{"formula": "MgIr6Si4", "sg": "P-6m2", "xc": "DFT-r2SCAN", "ħω_p [eV]": 3.41, "vF,rms [×10⁵ m/s]": 4.99, "resistivity–mean free path product (ρλ) [×10⁻¹⁶ Ω m²]": 22.0, "smallest principal plasma frequency [eV]": 3.37, "maximum plasma frequency [eV]": 3.47, "electrical resistivity times electron mean free path (ρ·λ) for transport along the best axis [×10⁻¹⁶ Ω m²]": 21.6}
{"formula": "monoclinic NaNO", "sg": "P21/c, No. 14", "xc": "r2SCAN + SOC", "valence-band spin-splitting energy [meV]": 0.00, "valence-band spin-splitting constant [eV Å]": 0.00, "spin splitting ΔCB [meV]": 0.00, "k-linear conduction-band spin-splitting coefficient [eV Å]": 0.00}
{"formula": "hexagonal LaAg2In", "sg": "P63/mmc, No. 194", "xc": "DFT-r2SCAN", "Im ε_inter at ħω = 0.5 eV": 73, "Im ε_inter at ħω = 0.75 eV": 43, "Im ε_inter at ħω = 1 eV": 30, "Im ε_inter at ħω = 1.25 eV": 17, "Im ε_inter at ħω = 1.5 eV": 15, "Im ε_inter at ħω = 2 eV": 14}
{"formula": "monoclinic La6GeSb2Te3", "sg": "C2/m, No. 12", "case": "121Sb Mössbauer spectroscopy", "xc": "r2SCAN+rVV10", "chemical isomer shift of antimony with respect to InSb [mm/s]": 1.18, "antimony nuclear quadrupole coupling e²Qq [mm/s]": -0.78, "electric field gradient Vzz at Sb [×10²¹ V/m²]": 1.77, "quadrupole asymmetry parameter for antimony": 0.17}
{"formula": "monoclinic C11H21NO4", "sg": "P21, No. 4", "xc": "r2SCAN+rVV10", "average C Bader charge [e]": 0.39, "average H Bader charge [e]": 0.08, "average O Bader charge [e]": -1.21, "average N Bader charge [e]": -1.24}
{"formula": "orthorhombic Ti3InN", "sg": "Cmmm, No. 65", "xc": "DFT-r2SCAN", "average Ti Bader charge [e]": 1.12, "average In Bader charge [e]": -1.33, "average N Bader charge [e]": -2.02}
{"formula": "monoclinic Ca3Ag2F8", "sg": "P2/m, No. 10", "xc": "DFT-r2SCAN", "average Ag Bader charge [e]": 0.74, "average Ca Bader charge [e]": 1.68, "average F Bader charge [e]": -0.82}
{"formula": "rhombohedral Na3Li3CoBr8", "sg": "R-3m, No. 166", "xc": "r2SCAN+U+rVV10", "distance to the convex hull [meV per atom]": 14, "density ρ [g/cc]": 3.67}
{"formula": "monoclinic PdZr2Te4", "sg": "C2/m, No. 12", "xc": "r2SCAN+rVV10", "color coordinate L*": 69, "CIELAB a*": 0.00, "yellowness (b*)": 6, "CIELAB chroma C*": 6}
{"formula": "Ba2GeS4", "sg": "P21/m", "xc": "DFT-HSE06", "calculated electronic band gap [eV]": 3.49}
{"formula": "C7H9FO2", "sg": "C2/c", "xc": "r2SCAN+rVV10", "CBM effective mass [m_0]": 2.20}
{"formula": "cubic ordered VW0.5Mo0.5", "sg": "F-43m, No. 216", "xc": "DFT-r2SCAN", "average V Bader charge [e]": 0.63, "average W Bader charge [e]": -0.81, "average Mo Bader charge [e]": -0.46}
{"formula": "tetragonal AuGaSe2", "sg": "P42/m, No. 84", "xc": "r2SCAN+rVV10", "CBM effective mass [m_0]": 0.78}
{"formula": "orthorhombic YAgSn3", "sg": "Pbcm, No. 57", "xc": "DFT-r2SCAN", "density of states at the Fermi level with spin-orbit coupling [per eV per atom]": 0.43}
{"formula": "tetragonal BaMgAu2Ga", "sg": "I-4m2, No. 119", "xc": "DFT-r2SCAN", "Im ε_inter at ħω = 0.5 eV": 75, "Im ε_inter at ħω = 0.75 eV": 41, "Im ε_inter at ħω = 1 eV": 44, "Im ε_inter at ħω = 1.25 eV": 25, "Im ε_inter at ħω = 1.5 eV": 26, "Im ε_inter at ħω = 2 eV": 12}
{"formula": "Ca3BiP", "sg": "P21/m", "xc": "r2SCAN shifted to the HSE06 gap + SOC", "RI (long-wavelength limit)": 3.03, "electronic dielectric constant": 9.17, "real refractive index (589 nm)": 3.52, "optical birefringence (λ → ∞)": 0.079, "birefringence (λ = 589 nm)": 0.591, "direct optical absorption onset E_onset at 1 μm⁻¹ [eV]": 0.96}
{"formula": "orthorhombic TlPSeS2", "sg": "Immm, No. 71", "xc": "r2SCAN+rVV10", "nearest-neighbour P–S distance [Å]": 1.98, "nearest-neighbour P–Se distance [Å]": 2.30, "nearest-neighbour Tl–S distance [Å]": 3.34}
{"formula": "hexagonal LaFeNi4", "sg": "P-6m2, No. 187", "xc": "DFT-r2SCAN", "average La Bader charge [e]": 1.41, "average Fe Bader charge [e]": 0.17, "average Ni Bader charge [e]": -0.40}
{"formula": "orthorhombic Ni2Rh", "sg": "Immm, No. 71", "xc": "DFT-r2SCAN", "nickel site moment [μB]": 0.92, "rhodium site moment [μB]": 0.93}
{"formula": "monoclinic CuMnInSe3", "sg": "Cm, No. 8", "xc": "r2SCAN+rVV10", "formation enthalpy [eV/atom]": -0.64}
{"formula": "cubic Li3Pb", "sg": "Fm-3m, No. 225", "xc": "DFT-r2SCAN", "formation enthalpy [eV/atom]": -0.39}
{"formula": "tetragonal Sr2Pd3ZnSb4", "sg": "P-4m2, No. 115", "xc": "DFT-r2SCAN", "real part of the relative permittivity at 633 nm": 0.13, "imaginary permittivity ε″ at 633 nm": 7.5}
{"formula": "orthorhombic Fe2B7", "sg": "Pbam, No. 55", "xc": "DFT-r2SCAN", "maximum spin moment within an atomic sphere [μB]": 1.25, "average spin splitting within 1 eV below the valence band maximum [eV]": 0.012, "mean spin-splitting energy over the first 1 eV of the unoccupied bands [eV]": 0.012, "max. current spin polarization P_max [%]": 10}
{"formula": "hexagonal NiPt", "sg": "P-6m2, No. 187", "measured": "NiPt (disordered, Fm-3m): saturation moment per atom 0.25 μB (disordered, vibrating sample magnetometer)", "xc": "DFT-r2SCAN", "magnetisation μ0M [T]": 0.52, "spin polarization at EF [%]": -69}